First-principles data

a-SiO2 (4.1 OH/nm²), reaction O-H* + Ru(EtCp)(NC4H4) → O-Ru(NC4H4)* + EtCpH (Ru(EtCp)(NC4H4) = (ethylcyclopentadienyl)(pyrrolyl)ruthenium), lateral cell area: 1.45 nm²; r2SCAN+rVV10 (remark: this method missed its lab check on barriers; a lower path may exist; one patch of a glass that a learned potential made; the reference surface relaxed to a lower form; the slab has a lower form); saddle-point energy relative to the isolated reactants: 0.42 eV
a-Si3N4 with 4.3 NH2/nm² and 4.3 NH/nm², reaction N-H* + HfCl4 → N-HfCl3* + HCl at a full inhibitor layer of 1,2,4-triazole (bound by triazole + NH2* → C2H2N3* + NH3; 3.4 per nm²), lateral cell area: 1.16 nm²; HSE06-D3(BJ)//r2SCAN+rVV10 (remark: not checked against measurements; its edge-sharing tetrahedra may be unusually reactive; one patch of a glass that a learned potential made; the slab has a lower form); saddle-point energy relative to the isolated reactants: 0.33 eV; reaction barrier from the adsorbed state: 1.94 eV; ΔE‡ shift of the TS level by the inhibitor (inhibited − uninhibited, best site on each): 1.83 eV; adsorbed-product state energy with respect to the isolated reactants: -0.24 eV; energy of the separated products relative to the separated reactants: 0.12 eV
bare Ru(0001) surface, reaction [C2H5O]* + Hf(MeCp)2Me(OMe) → Me* + [C2H5O]Hf(MeCp)2(OMe) (Hf(MeCp)2Me(OMe) = methoxo(methyl)bis(methylcyclopentadienyl)hafnium) at a full inhibitor layer of ethanol (bound by EtOH → C2H5O* + ½ H2; 5.7 per nm²), less one molecule per cell,, lateral cell area: 1.57 nm²; optB88-vdW//r2SCAN+rVV10 (remark: not checked against measurements; an unconfirmed saddle); saddle-point energy relative to the isolated reactants: 0.71 eV; reaction barrier from the adsorbed state: 1.56 eV
a-Al2O3 (7.2 OH/nm²), reaction O-H* + AlMe2(OiPr) → O-AlMe(OiPr)* + CH4 (AlMe2(OiPr) = isopropoxodimethylaluminium) at a full inhibitor layer of aniline (bound by aniline + OH* → C6H6N* + H2O; 4.5 per nm²), less one molecule per cell,, lateral cell area: 1.11 nm²; optB88-vdW//r2SCAN+rVV10 (remark: not checked against measurements; an unconfirmed saddle; one patch of a glass that a learned potential made; other bonds change too; the slab has a lower form); saddle-point energy relative to the isolated reactants: -0.43 eV; reaction barrier from the adsorbed state: 0.70 eV; ΔE‡ shift of the TS level by the inhibitor (inhibited − uninhibited, best site on each): 1.39 eV
bare W(110) surface, reaction Mo(NtBu)2(NMe2)2 → Mo(NtBu)2(NMe2)* + NMe2* (Mo(NtBu)2(NMe2)2 = bis(tert-butylimido)bis(dimethylamido)molybdenum) at a full inhibitor layer of butylphosphonic acid (bound by BuPO3H2 → PC4H10O3* + ½ H2; 5.4 per nm²), lateral cell area: 1.48 nm²; rev-vdW-DF2//r2SCAN+rVV10 (remark: not checked against measurements; a surface atom is drawn up, over an unknown barrier; from a constrained structure, not a true saddle; its electronic state is in doubt); saddle-point energy relative to the isolated reactants: 10.90 eV; reaction barrier from the adsorbed state: 11.52 eV; ΔE‡ shift of the TS level by the inhibitor (inhibited − uninhibited, best site on each): 15.65 eV